DFT results

According to r2SCAN+D4, a neutral indium-on-gallium antisite defect in In2GaAlN4 (space group Pm) (32-atom supercell, referenced to the pure elements) (remark: doubtful: it includes the strain energy of another functional's geometry) has an energy of formation of 1.02 eV. At the DFT-r2SCAN level, a neutral potassium-site vacancy in K2SbNbO6 (space group Pmm2) (40-atom supercell, referenced to the pure elements) shows an energy of formation of 5.02 eV. According to WC, a neutral interstitial argon atom in In3AlN4 (space group Pm) (32-atom supercell, referenced to the pure elements) (remark: doubtful: it includes the strain energy of another functional's geometry) has an energy of formation of 5.68 eV. At the DFT-PBE level, a neutral O vacancy (next to 2 Zr) in HfZrO4 (space group P-4m2) (24-atom cell, from the pure elements) shows an energy of formation of 5.82 eV. At the PBE+D3(BJ) level, a neutral sulfur-on-platinum antisite defect (next to 6 S) in PtSTe (space group P-3m1) (24-atom supercell, referenced to the pure elements) shows an energy of formation of 1.61 eV. According to DFT (LDA), a neutral Te-on-Ti antisite in TiSTe (space group P3m1) (27-atom cell, from the pure elements) (remark: doubtful: it includes the strain energy of another functional's geometry) has an energy of formation of 4.54 eV. According to PET-OMat-S (machine-learned potential), a neutral cobalt-site vacancy in B20 cobalt monogermanide (space group P213) (Ge-rich environment, 32 atoms per supercell) has an energy of formation of 0.19 eV. According to DFT (LDA), a neutral arsenic-site vacancy (next to 2 Al and 2 Ga) in GaAl4As5 (space group Imm2) (30-atom supercell, referenced to the pure elements) has an energy of formation of 3.66 eV. At the MACE-MPA-0 (machine-learned potential) level, a neutral gallium-on-aluminum antisite defect (site 1 of 2) in GaAlP2 (space group R3m) (biaxial ε∥ = -2.4% in (0001) ({111} in cubic indices), 32 atoms/cell, μi from the pure elements) shows an energy of formation of 0.40 eV. According to DFT (LDA), a neutral antimony-site vacancy in NaSbO2 (sodium metaantimonite) (space group C2/c) (32-atom supercell, referenced to the pure elements) (remark: doubtful: it includes the strain energy of another functional's geometry) has an energy of formation of 2.70 eV. According to DFT (LDA), a neutral interstitial copper atom in trigonal tellurium (27-atom supercell, referenced to the pure elements) (remark: doubtful: it includes the strain energy of another functional's geometry) has an energy of formation of 0.73 eV. According to vdW-DF-cx, a neutral tellurium-on-cadmium antisite defect in Cd4TeSe3 (space group P-43m) (32-atom supercell, referenced to the pure elements) (remark: doubtful: it includes the strain energy of another functional's geometry) has an energy of formation of 2.50 eV. At the PET-OMat-S (machine-learned potential) level, a neutral zinc-site vacancy in CdZnAsCl (space group R3m) (28-atom supercell, referenced to the pure elements) shows an energy of formation of 2.09 eV. According to AM05, a neutral aluminum-site vacancy (site 1 of 2) in Ga2AlAs3 (space group P1) (24-atom supercell, referenced to the pure elements) (remark: doubtful: it includes the strain energy of another functional's geometry) has an energy of formation of 3.58 eV. At the DFT-r2SCAN level, a neutral interstitial nitrogen atom in epsilon-FeSi-type nickel monosilicide (Ni-rich environment, 32 atoms per supercell) shows an energy of formation of 1.58 eV. According to DFT-PBEsol, a neutral interstitial neon atom in defect chalcopyrite HgIn2Te4 (space group I-4) (35-atom supercell, referenced to the pure elements) has an energy of formation of 0.97 eV. At the DFT (LDA) level, a neutral interstitial copper atom in In6PAs3Sb2 (space group Pmm2) (24-atom supercell, referenced to the pure elements) shows an energy of formation of 1.48 eV. According to MACE-MPA-0 (machine-learned potential), a neutral oxygen-site vacancy (next to 1 Ga) in InGa2AlO6 (space group Cm) (30-atom supercell, referenced to the pure elements) has an energy of formation of 4.22 eV. According to optB88-vdW, a neutral silicon-site vacancy in FeB-type hafnium monosilicide (Hf-rich environment, 32 atoms per supercell) (remark: doubtful: it includes the strain energy of another functional's geometry) has an energy of formation of 0.91 eV. According to PBE+D3(BJ), a neutral B interstitial in VSe2 (space group P-3m1) (under +1.5% of biaxial strain in the (0001) plane, 24-atom cell, V-rich) has an energy of formation of 1.00 eV. At the DFT-PBE level, a neutral silicon-site vacancy in tetragonal diplatinum silicide (Si-rich environment, 24 atoms per supercell) shows an energy of formation of 2.56 eV. At the PBE+D3(BJ) level, a neutral P vacancy (next to 3 Mo) in WMoP2Cl2 (space group P3m1) (24-atom cell, from the pure elements) shows an energy of formation of 2.54 eV. At the SevenNet-l3i5 (machine-learned potential) level, a neutral tin-on-silicon antisite defect in SnSiO4 (space group P-421m) (24-atom supercell, referenced to the pure elements) shows an energy of formation of 3.36 eV. According to rev-vdW-DF2, a neutral zirconium-site vacancy in ZrN (zirconium(III) nitride) (space group P63/mmc) (36-atom supercell at +1.5% equibiaxial strain parallel to (0001), Zr-rich growth conditions) (remark: doubtful: it includes the strain energy of another functional's geometry) has an energy of formation of 4.66 eV.